DFT results

With r2SCAN+SOC, we obtain for the (001) facet of CaRu₄Sn₆ (I4̄2m, No. 121) (film 14.7 angstroms in thickness) a density of states within about 0.2 eV of the Fermi energy of 0.695 states/eV per atom.
Calculations on the (001) facet of NiPt (I4₁/amd, No. 141) (film 5.7 angstroms in thickness) with HSE yield a density of states within about 0.2 eV of the Fermi energy of 0.288 states/eV per atom, a spin polarization P close to the Fermi level of -41.16 % and a largest single-site spin moment (m_max) of 1.357 μB.
With r2SCAN-L, we obtain for CrFe₂Al (P4/mmm, No. 123) a density of states within about 0.2 eV of the Fermi energy of 0.772 states/eV per atom, an average Fermi velocity of 1.982 10⁵ m/s, a spin polarization P close to the Fermi level of 66.19 % and a largest single-site spin moment (m_max) of 1.028 μB.
Calculations on a (110) film of ZrNi2Ga (about 8 Å thick, with Al for the outermost Ga) with GGA-PBEsol yield a density of states within about 0.2 eV of the Fermi energy of 0.595 states/eV per atom.
With GGA-PBEsol, we obtain for the (010) facet of MnFe₂Co₃ (Cmmm, No. 65) (film 12.0 angstroms in thickness) a density of states within about 0.2 eV of the Fermi energy of 1.155 states/eV per atom, a spin polarization P close to the Fermi level of -23.92 % and a largest single-site spin moment (m_max) of 3.160 μB.
With r2SCAN+SOC, we obtain for the (100) facet of CaZrP (P4/nmm, No. 129) (film 10.3 angstroms in thickness) a density of states within about 0.2 eV of the Fermi energy of 0.563 states/eV per atom.
Calculations on the (110) facet of LaAgZn₂ (Fm3̄m, No. 225) (film 9.7 angstroms in thickness) with GGA-PBEsol yield a density of states within about 0.2 eV of the Fermi energy of 0.819 states/eV per atom.
With r2SCAN+D3(BJ), we obtain for the (0001) facet of Sr₃IrN₃ (P6₃/m, No. 176) (film 5.2 angstroms in thickness) a density of states within about 0.2 eV of the Fermi energy of 1.069 states/eV per atom.
With r²SCAN, we obtain for the (110) facet of BaCa₂Mg (P4/mmm, No. 123) (film 5.5 angstroms in thickness) a density of states within about 0.2 eV of the Fermi energy of 1.338 states/eV per atom.
Calculations on the (100) facet of Ti₂Al₃ (I4/mmm, No. 139) (film 5.6 angstroms in thickness) with r²SCAN yield a density of states within about 0.2 eV of the Fermi energy of 0.785 states/eV per atom.
Calculations on the (100) facet of LaNiRhSn₂ (P4/nmm, No. 129) (film 4.4 angstroms in thickness) with GGA-PBEsol (remark: doubtful) yield a density of states within about 0.2 eV of the Fermi energy of 0.699 states/eV per atom.
With MS-B86bl, we obtain for the (010) surface of TiW3 (Immm) (4.4 Å film) a density of states within about 0.2 eV of the Fermi energy of 1.188 states/eV per atom.